Computed values

Ga2AlIn2Y3N8 (No. 8) by PBEsol (remark: doubtful: the cell and its end members may not have kept one structure) → energy of mixing from Y3In2Al3N8 and Y3In2Ga3N8 in the Cm structure -2.163 meV/atom
Y3In2Al2GaN8 (Cm) by PBE (remark: doubtful: it includes the strain energy of another functional's geometry) → energy of mixing from Y3In2Al3N8 and Y3In2Ga3N8 in the Cm structure 3.940 meV/atom